Simulation summary

According to harmonic transition-state theory on RPBE//rev-vdW-DF2, the reaction Ta((CH3)3CN)(N(CH3)2)3* → Ta((CH3)3CN)(N(CH3)2)2* + N(CH3)2* on N-terminated ε-TaN(10-11) has a log10(k_f/s⁻¹) at 200 °C of 13.0, a log10(k_f/s⁻¹) at 300 °C of 13.1, a log10(k_f/s⁻¹) at 400 °C of 13.1, a log10 k_b (s⁻¹ per site, unit coverages) at 300 °C of -5.3 and a log10 of the reactive uptake coefficient per gas-surface collision at T = 300 °C of -1.5.
At the r²SCAN ΔSCF level, the magnesium-vacancy pair (Mg(Al)–Va(O)) in alpha-alumina (charge -1, atom: Al with 5 O at 1.88 to 2.08 Å, 1.7 Å from the defect) (remark: such values missed their lab check, which had only other elements) shows an E_B(Al 2p) − E_B(Al 2p, perfect crystal) of -1.11 eV, an initial-state term of ΔE_B(Al 2p) (defective minus perfect crystal) of -0.51 eV and a core-hole screening component of the aluminum 2p XPS chemical shift vs. the defect-free crystal of -0.60 eV.